1. bare Si(001)-2×1 surface, reaction H2S(g) → SH* + H* (dissociative adsorption) at the two atoms of one dimer (bare Si and bare Si), in-plane supercell area 2.36 nm²: r²SCAN+rVV10 ZPE shift of the forward reaction barrier, from the adsorbed state -0.08 eV, ZPE correction to the transition state energy, referenced to the separated reactants 0.00 eV, ZPE shift of the initial-state adsorption energy (before reaction) 0.08 eV, change in zero-point energy from the separated reactants to the product 0.08 eV
2. OH-terminated amorphous SiO$_{2}$ (4.1 OH nm⁻²), etch step (*O)Si(OH)3 + H2O(g) → *OH + Si(OH)4(g) (H2O breaking the last Si-O back bond; once the site has reacted with 2 H2O), Si site with initial Si-O bond lengths of 1.61, 1.61, 1.63 and 1.65 Å, cleavage of the 1.63 Å bond, 1.45 nm² surface cell: r²SCAN+rVV10 (remark: one patch of a glass that a learned potential made; one site of one small amorphous model; the surface is metastable, as it has a lower form) zero-point energy term ΔZPE in the reaction barrier from the adsorbed state -0.06 eV, zero-point energy correction to the TS energy with respect to the isolated reactants 0.02 eV, zero-point energy term in the adsorption energy of the pre-reaction complex 0.08 eV, zero-point contribution to ΔE$_{rxn}$ from separated reactants to separated products 0.00 eV
3. Cl-covered Ge(111), reaction SiCl2(g) + Cl* → SiCl3* (insertion in a surface bond) at a surface Ge atom, 1.25 nm² cell: r²SCAN+rVV10 ZPE shift of the forward reaction barrier, from the adsorbed state 0.01 eV, ZPE correction to the transition state energy, referenced to the separated reactants 0.03 eV, ZPE shift of the initial-state adsorption energy (before reaction) 0.01 eV, change in zero-point energy from the separated reactants to the product 0.07 eV
4. H-covered Si(001)-(2×1) with rebonded SB step edges, apart from the reacting sites, reaction Si2H6(g) → SiH3* + SiH3* (dissociative adsorption) at two neighbouring rebonded atoms at a step's foot (bare Ge and bare Ge), in-plane supercell area 4.73 nm²: r²SCAN+rVV10 ZPE shift of the forward reaction barrier, from the adsorbed state 0.01 eV, ZPE correction to the transition state energy, referenced to the separated reactants 0.01 eV, ZPE shift of the initial-state adsorption energy (before reaction) 0.01 eV, change in zero-point energy from the separated reactants to the product 0.04 eV
5. Si(001)-(2×1):Cl at an in-plane strain of −3.0%, reaction C (second layer) + Si (top layer) → C (top layer) + Si (second layer) (direct exchange between the top two layers; the two bonded atoms swap places directly, with no adatom or vacancy to help), in-plane supercell area 2.22 nm²: r²SCAN+rVV10 ZPE correction to the barrier -0.04 eV, ZPE(final state) − ZPE(initial state) 0.00 eV
6. Co(0001) with a terrace Br coverage of 4.8 nm⁻², etch step *CoBr + *Br → CoBr2(g) (the Co is an adatom, and takes Br from the terrace), 0.84 nm² slab cell: r²SCAN+rVV10 ΔZPE of the barrier 0.00 eV
7. aminated monoclinic HfO2(001), with 3.8 bridging NH2 and 3.8 bridging OH per nm², etch step *Hf + *OH + HF(g) + NH3(g) → *Hf-F + H2O(g) + NH3(g) (HF turning OH into H2O, with NH3 as the proton's relay), 1.06 nm² cell: r²SCAN+rVV10 (remark: the surface is metastable, as it has a lower form) difference in zero-point energy between the transition state and the adsorbed state (TS minus adsorbed) -0.07 eV, ZPE correction to the transition-state energy (vs. separated reactants) 0.11 eV, ZPE correction to the coadsorption energy of the two reactant molecules before reaction 0.19 eV
8. β-Si3N4(0001) with 6.0 NH2 and 6.0 NH per nm², reaction N-H* + N-Si(SiCl3)Cl2* → (N)2Si(SiCl3)Cl* + HCl (later ligand exchange; following N-H* + Si2Cl6 → N-Si(SiCl3)Cl2* + HCl; the grafted Si is bonded to one NH of the surface; SiCl3 = trichlorosilyl), 1.50 nm² cell: r²SCAN+rVV10 (remark: the saddle may be that of another motion) ZPE correction to the barrier -0.12 eV
9. clean Si(001)-2×1, with one As atom just under the site, reaction PH3(g) → PH2* + H* (dissociative adsorption) at the two atoms of one dimer (bare Si and bare Si), 2.36 nm² cell: r²SCAN+rVV10 ZPE shift of the forward reaction barrier, from the adsorbed state -0.10 eV, ZPE correction to the transition state energy, referenced to the separated reactants 0.00 eV, ZPE shift of the initial-state adsorption energy (before reaction) 0.10 eV, change in zero-point energy from the separated reactants to the product 0.06 eV
10. bare copper (111) facet, etch step HF(g) → F (on 3 Cu) + H (on 3 Cu) (HF breaking its H-F bond), 0.88 nm² slab cell: r²SCAN+rVV10 difference in zero-point energy between the transition state and the adsorbed state (TS minus adsorbed) -0.14 eV, ZPE correction to the transition-state energy (vs. separated reactants) -0.13 eV, zero-point energy change upon adsorption prior to reaction 0.01 eV, ΔE$_{ZPE}$ for the reaction, from isolated reactants to product -0.03 eV